Computed values

Li3BiBr6 (C2) / hybrid DFT (HSE06) / calculated lowest direct bandgap 4.18 eV / calculated E_g^SOC 3.11 eV / calculated min. direct gap (incl. SOC) 3.21 eV
MnRh2IrO8 (Cmmm) / r²SCAN+U / D(E_F) with spin-orbit interaction 0.38 per eV per atom